Computed values

Within DFT-r2SCAN, a regular Si-Si bond with added H and OH near the interface of nitrided SiO2 on Si(001) (1.2 Å into the Si from interface 1) (remark: one site in one model; one charge is only metastable; a lower structure may be missing; includes a wider rearrangement of the stack; the same calculation in HSE06 missed its lab check) is found to have a thermodynamic transition level ε(+2/0) relative to the Si valence band maximum of -0.82 eV and a thermodynamic transition level ε(+1/0) relative to the Si valence band maximum of -2.35 eV.
Within TASK, an N dangling bond (backed by two Si) near the interface of Si4O5N2 on Si(001) (3.7 Å into the amorphous Si4O5N2 from interface 2) (remark: one site in one model; one charge is only metastable; the same calculation in HSE06 missed its lab check) is found to have a thermodynamic transition level ε(0/-1) relative to the Si valence band maximum of -0.59 eV.
three-coordinated Si defect (2 × Si, 1 × O neighbors) near the interface of Si(001) with a SiO₂/HfO₂ stack, SiO₂ next to the Si (0.5 Å into the Si from interface 4, the lower (001) face of Si against SiO2) was studied in HISS (remark: one site in one model; the same calculation in HSE06 failed its lab check), where its thermodynamic transition level ε(+1/0) relative to the Si valence band maximum equals 0.35 eV.